{"formula": "TaGe", "sg": "P213, #198", "xc": "DFT-r2SCAN", "net magnetic moment μ [μB/atom]": 0.00}
{"formula": "ScGa", "sg": "Pm-3m", "xc": "DFT-r2SCAN", "net magnetic moment μ [μB/atom]": 0.00}
{"formula": "fcc Fe23B6", "xc": "DFT-r2SCAN", "net magnetic moment μ [μB/atom]": 1.98}
{"formula": "SrBi2O6", "sg": "P-31m, #162", "xc": "DFT-r2SCAN", "net magnetic moment μ [μB/atom]": 0.00}
{"formula": "SrB4S7", "sg": "Pmn21", "xc": "DFT-HSE06", "net magnetic moment μ [μB/atom]": 0.00}
{"formula": "ordered MgSe0.5S0.5", "sg": "P-4m2, #115", "xc": "DFT-r2SCAN", "net magnetic moment μ [μB/atom]": 0.00}
{"formula": "LiVOF3", "sg": "P21", "xc": "r2SCAN+U", "remark": "the magnetic order is undecided", "net magnetic moment μ [μB/atom]": 0.17}
{"formula": "nickel chromate (NiCrO4)", "sg": "P2/c, #13", "xc": "DFT-HSE06", "net magnetic moment μ [μB/atom]": 0.00}
{"formula": "ordered CuIn0.5Ga0.5Te2", "sg": "I-4, #82", "xc": "r2SCAN+rVV10", "net magnetic moment μ [μB/atom]": 0.00}
{"formula": "MgV4O10", "sg": "P-1, #2", "xc": "r2SCAN+U", "net magnetic moment μ [μB/atom]": 0.00}
{"formula": "Ag2CdGeSeS3", "sg": "Cm, #8", "xc": "DFT-HSE06", "net magnetic moment μ [μB/atom]": 0.00}
{"formula": "double perovskite Tb2NiMnO6", "xc": "r2SCAN+U", "remark": "4f moments left out", "net magnetic moment μ [μB/atom]": 0.50}